Formula & Case & Functional & Remark & Result \\
\hline
bixbyite In2O3 & vanadium hopping between interstitial positions, q = +3, unpaired electrons: 2 & RPA+ on r2SCAN's orbitals & this method missed its lab check & migration energy barrier for 3D percolation 1.69 eV \\
ordered zincblende SiGe & silver hopping between interstitial positions, q = +1 & RPA+ on HSE06's orbitals & - & migration energy barrier for 3D percolation 0.41 eV \\
Si & palladium hopping between interstitial positions, q = 0 & RPA+ on r2SCAN's orbitals & - & migration energy barrier for 3D percolation 0.13 eV \\
monoclinic ZrO2 & zinc hopping between interstitial positions, q = 0 & RPA+ on HSE06's orbitals & this method missed its lab check & migration energy (at least along the [0 1 0] direction) 2.79 eV \\